DFT results

At the ωB97X-D3(BJ) level, gaseous PO2Cl⁺ (doublet, cation of: chlorodioxophosphorus) shows a zero-point energy E$_{ZP}$ of 0.242 eV.
At the ωB97X-D3(BJ) level, gaseous SiMe(OMe)2⁺ (singlet, cation of: dimethoxo(methyl)silicon) shows a zero-point energy E$_{ZP}$ of 3.367 eV.
At the ωB97X-D3(BJ) level, gaseous Ga(CH2tBu)Cl2⁺ (doublet, cation of: dichloro(neopentyl)gallium) shows a zero-point energy E$_{ZP}$ of 4.111 eV.
According to ωB97X-D3(BJ), gaseous GaBr2I⁻ (doublet, anion of: dibromoiodogallium) has a zero-point energy E$_{ZP}$ of 0.057 eV.
According to ωB97X-D3(BJ), gaseous NMe⁺ (doublet, rearranged, cation of: methylnitrogen) has a zero-point energy E$_{ZP}$ of 0.991 eV, a harmonic wavenumber of the lowest-frequency vibration of 580 1/cm and a max. harmonic vib. freq. of 3535 1/cm.
According to ωB97X-D3(BJ), gaseous TeO2Cl⁺ (singlet, rearranged, cation of: chlorodioxotellurium) has a zero-point energy E$_{ZP}$ of 0.184 eV.
At the ωB97X-D3(BJ) level, gaseous TaCl2(NMe2)⁺ (doublet, cation of: dichloro(dimethylamido)tantalum) shows a zero-point energy E$_{ZP}$ of 2.326 eV.
According to ωB97X-D3(BJ), gaseous TiCl3(OtBu)⁻ (doublet, anion of: (tert-butoxo)trichlorotitanium) has a zero-point energy E$_{ZP}$ of 3.526 eV.
According to ωB97X-D3(BJ), gaseous Mo(CO)4(PF3) (name: tetracarbonyl(trifluorophosphine)molybdenum) has a zero-point energy E$_{ZP}$ of 1.201 eV.
At the ωB97X-D3(BJ) level, gaseous HfCl(NH2)2⁺ (singlet, cation of: diamidochlorohafnium) shows a zero-point energy E$_{ZP}$ of 1.405 eV, a harmonic wavenumber of the lowest-frequency vibration of 77 1/cm and a max. harmonic vib. freq. of 3606 1/cm.
At the ωB97X-D3(BJ) level, gaseous 2-C4F6⁺ (doublet, cation of: hexafluoro-2-butyne) shows a zero-point energy E$_{ZP}$ of 1.041 eV.
At the ωB97X-D3(BJ) level, gaseous ZrI2⁺ (doublet, cation of: zirconium diiodide) shows a zero-point energy E$_{ZP}$ of 0.040 eV.
According to ωB97X-D3(BJ), gaseous ZrOI (name: iodooxozirconium) has a zero-point energy E$_{ZP}$ of 0.086 eV.
At the ωB97X-D3(BJ) level, gaseous Al(SiH3)Cl⁻ (singlet, anion of: chloro(silyl)aluminium) shows a zero-point energy E$_{ZP}$ of 0.656 eV, a harmonic wavenumber of the lowest-frequency vibration of 68 1/cm and a max. harmonic vib. freq. of 2090 1/cm.
At the ωB97X-D3(BJ) level, gaseous CrMe⁻ (quintet, anion of: methylchromium) shows a zero-point energy E$_{ZP}$ of 0.894 eV, a harmonic wavenumber of the lowest-frequency vibration of 427 1/cm and a max. harmonic vib. freq. of 3044 1/cm.
At the ωB97X-D3(BJ) level, gaseous SnF2(OH) (name: difluoro(hydroxo)tin) shows a zero-point energy E$_{ZP}$ of 0.449 eV, a harmonic wavenumber of the lowest-frequency vibration of 119 1/cm and a max. harmonic vib. freq. of 3858 1/cm.
According to ωB97X-D3(BJ), gaseous OEt (name: ethoxyl radical) (remark: a structure keeps a stray imaginary mode) has a zero-point energy E$_{ZP}$ of 1.759 eV and a max. harmonic vib. freq. of 3149 1/cm.
At the ωB97X-D3(BJ) level, gaseous AsEt2⁺ (singlet, cation of: diethylarsenic) shows a zero-point energy E$_{ZP}$ of 3.570 eV.
According to ωB97X-D3(BJ), gaseous AsF4⁺ (singlet, cation of: arsenic tetrafluoride) has a zero-point energy E$_{ZP}$ of 0.305 eV, a harmonic wavenumber of the lowest-frequency vibration of 231 1/cm and a max. harmonic vib. freq. of 913 1/cm.
At the ωB97X-D3(BJ) level, gaseous MoCl4(OtBu) (name: (tert-butoxo)tetrachloromolybdenum) shows a zero-point energy E$_{ZP}$ of 3.599 eV.
According to ωB97X-D3(BJ), gaseous Si(O)Me2⁻ (doublet, anion of: dimethyloxosilicon) has a zero-point energy E$_{ZP}$ of 2.053 eV.
At the ωB97X-D3(BJ) level, gaseous ZrOBr⁺ (singlet, cation of: bromooxozirconium) shows a zero-point energy E$_{ZP}$ of 0.100 eV.
According to ωB97X-D3(BJ), gaseous Ge(dmamp)⁺ (singlet, cation of: (1-dimethylamino-2-methyl-2-propoxo)germanium) has a zero-point energy E$_{ZP}$ of 5.519 eV.
According to ωB97X-D3(BJ), gaseous AlCl2⁺ (singlet, cation of: aluminium dichloride) has a zero-point energy E$_{ZP}$ of 0.095 eV.